First-principles data

YSc3Se4 [Cmmm, orthorhombic] / r²SCAN / interband part of Im ε(ω) at a photon energy of 3 eV: 1.1 / interband part of Im ε(ω) at a photon energy of 5 eV: 7.3
Sc2Mg [I4/mmm, tetragonal] / r²SCAN / interband part of Im ε(ω) at a photon energy of 3 eV: 7.3 / interband part of Im ε(ω) at a photon energy of 5 eV: 4.8